Within transition-state theory on r2SCAN+rVV10, the reaction Hf-O + H2S → Hf-SH + H-O of one molecule with one Hf-O bond in amorphous HfSiO4 (at one 2.09 Å bond picked for a low transition state, with the attacked Hf bonded to 6 O, and the leaving O to 3 Hf at angles of 97° and 151° to the bond) (remark: not checked against measurements; a learned potential made the glass; other bonds change too; may be several orders of magnitude too high; the search is unsure in glasses with a metal; the attacked bond doesn't fully break; no tunnelling or back reaction) is found to have a log₁₀ k (k in s⁻¹, from the reactant complex, 25 °C) of 0.6 and a log10 per-bond rate (s⁻¹, equilibrated with 1 bar of gas, 25 °C) of 0.6.
An I atom (bonded to 2 Zn of the surface) of reacted SiH2I2 (split into FH2ISi (with F from the slab, with no bond to the surface) and I (on Zn)) on wurtzite ZnO(10-10) fluorinated to 11.9 F/nm² (adsorption density 0.75 nm⁻²) was studied in r2SCAN ΔSCF on r2SCAN+rVV10 geometries (remark: its lab check passed, but had no case like this; the surface is metastable, as it has a lower form; other products may be lower), where its BE(I 3d5/2) relative to E_vac of the surface prior to adsorption (single-line experimental calibration) equals 626.55 eV.